With DFT (LDA), we obtain for AlB2-type uranium disilicide (under biaxial strain of +3% in the (101̄0) plane) a lowest zone-centre optic mode frequency (negative when imaginary) of 175.2 1/cm. Calculations on Ba₂Fe₂O₅ (dibarium ferrite) [P4/mmm, no. 123] with PET-OMat-S (machine-learned potential) (remark: not the ground state) yield a lowest zone-centre optic mode frequency (negative when imaginary) of 89.06 1/cm. Calculations on TiMoNiAl5 [P2] with PET-OMat-S (machine-learned potential) yield a lowest zone-centre optic mode frequency (negative when imaginary) of 101.5 1/cm. Calculations on MgLa₂HfO₆ [R3̄, no. 148] with DFT-PBEsol yield a lowest zone-centre optic mode frequency (negative when imaginary) of -61.51 1/cm, an average electronic part of the relative permittivity of 4.750, a direction-averaged n(0) of 2.179 and a Δn (n_e − n_o) of -0.102.